First-principles data

According to r2SCAN shifted to the HSE06 gap, Cu4IBr2Cl in I-42m has a calculated absorption onset relative to the band gap of 0.01 eV, an optical absorption edge at 10 μm⁻¹ (direct transitions only) of 4.28 eV, an α_dir(589 nm) of 0.00 per μm and a limiting efficiency of a 0.5-micrometre-thick solar cell based on the direct absorption spectrum of 14.4 %.

According to r2SCAN+rVV10 shifted to the HSE06 gap, NaLiIn2Cl4 in P1 has a calculated absorption onset relative to the band gap of 0.01 eV, an optical absorption edge at 10 μm⁻¹ (direct transitions only) of 2.88 eV and a limiting efficiency of a 0.5-micrometre-thick solar cell based on the direct absorption spectrum of 25.0 %.

At the r2SCAN+rVV10 shifted to the HSE06 gap level, K2Cr2SiSe6 in C2/m shows a calculated absorption onset relative to the band gap of 0.25 eV, an optical absorption edge at 10 μm⁻¹ (direct transitions only) of 2.38 eV, an α_dir(589 nm) of 0.00 per μm and a limiting efficiency of a 0.5-micrometre-thick solar cell based on the direct absorption spectrum of 15.3 %.

At the r2SCAN shifted to the HSE06 gap level, SrCa4P8 in C2/m shows a calculated absorption onset relative to the band gap of 0.32 eV, an optical absorption edge at 10 μm⁻¹ (direct transitions only) of 2.54 eV, an α_dir(589 nm) of 0.45 per μm and a limiting efficiency of a 0.5-micrometre-thick solar cell based on the direct absorption spectrum of 17.1 %.

According to r2SCAN+rVV10 shifted to the HSE06 gap, Al4SnTe7 in Pmn2_1 has a calculated absorption onset relative to the band gap of 0.22 eV, an optical absorption edge at 10 μm⁻¹ (direct transitions only) of 2.82 eV, an α_dir(589 nm) of 0.00 per μm and a limiting efficiency of a 0.5-micrometre-thick solar cell based on the direct absorption spectrum of 14.3 %.

According to r2SCAN shifted to the HSE06 gap, Y2ZrS5 in Pnma has a calculated absorption onset relative to the band gap of 0.49 eV, an optical absorption edge at 10 μm⁻¹ (direct transitions only) of 3.04 eV, an α_dir(589 nm) of 0.070 per μm and a limiting efficiency of a 0.5-micrometre-thick solar cell based on the direct absorption spectrum of 10.6 %.

At the r2SCAN+rVV10 shifted to the HSE06 gap level, Se2Br2 in P2_1/c shows a calculated absorption onset relative to the band gap of 0.27 eV, an optical absorption edge at 10 μm⁻¹ (direct transitions only) of 2.89 eV, an α_dir(589 nm) of 0.00 per μm and a limiting efficiency of a 0.5-micrometre-thick solar cell based on the direct absorption spectrum of 6.6 %.

According to r2SCAN+rVV10 shifted to the HSE06 gap, Rb2ZrTe3 in P2_1/c has a calculated absorption onset relative to the band gap of 0.04 eV, an optical absorption edge at 10 μm⁻¹ (direct transitions only) of 0.87 eV, an α_dir(589 nm) of 6.2 per μm and a limiting efficiency of a 0.5-micrometre-thick solar cell based on the direct absorption spectrum of 24.0 %.

At the r2SCAN+U shifted to the HSE06 gap level, Sr2ZrVO6 in P2_1/c shows a calculated absorption onset relative to the band gap of 0.38 eV, an optical absorption edge at 10 μm⁻¹ (direct transitions only) of 2.80 eV, an α_dir(589 nm) of 0.00 per μm and a limiting efficiency of a 0.5-micrometre-thick solar cell based on the direct absorption spectrum of 9.3 %.

According to r2SCAN+rVV10 shifted to the HSE06 gap, Cs2NbAtBr5 in Fmm2 has a calculated absorption onset relative to the band gap of 0.26 eV, an optical absorption edge at 10 μm⁻¹ (direct transitions only) of 2.73 eV, an α_dir(589 nm) of 0.17 per μm and a limiting efficiency of a 0.5-micrometre-thick solar cell based on the direct absorption spectrum of 13.0 %.

According to r2SCAN+rVV10 shifted to the HSE06 gap, BaSc2Se4 in Pnma has a calculated absorption onset relative to the band gap of 0.63 eV, an optical absorption edge at 10 μm⁻¹ (direct transitions only) of 2.92 eV, an α_dir(589 nm) of 0.16 per μm and a limiting efficiency of a 0.5-micrometre-thick solar cell based on the direct absorption spectrum of 12.3 %.

According to r2SCAN+rVV10 shifted to the HSE06 gap, Cs5CuP2 in P6_3/mmc has a calculated absorption onset relative to the band gap of 0.54 eV, an optical absorption edge at 10 μm⁻¹ (direct transitions only) of 1.54 eV, an α_dir(589 nm) of 13 per μm and a limiting efficiency of a 0.5-micrometre-thick solar cell based on the direct absorption spectrum of 15.7 %.